S solute at the Σ5(310)[001] STGB in fcc Cu, solute swapped for a Cu atom 1.1 Å from the plane of the boundary, one per 0.81 nm² of boundary area | DFT (r2SCAN) (remark: this method missed its lab check) | impurity segregation energy with respect to the substitutional position in bulk Cu (negative = attractive) -1.03 eV